DFT results

compound  symmetry  system  theory  result
Sr4Se3S  P4/mmm  interstitial S, in the growth that favours it most  r2SCAN+rVV10 with HSE06 band edges  defect formation energy at mid-gap 1.20 eV
ZnHg3S4 (100)  P-43m, cubic  outermost layer a half-occupied layer of Hg, subsurface 2 S, from the bulk band edges  r2SCAN+rVV10  VBM depth below vacuum 5.64 eV
CrSO4F (001)  C2/c, monoclinic  outermost layer a half-occupied layer of Cr, subsurface O, from the bulk band edges  hybrid DFT (HSE06)  VBM depth below vacuum 10.34 eV
AlMnCa2O5  Ima2, orthorhombic  -  r2SCAN+U  net spin moment 0.44 Bohr magnetons per atom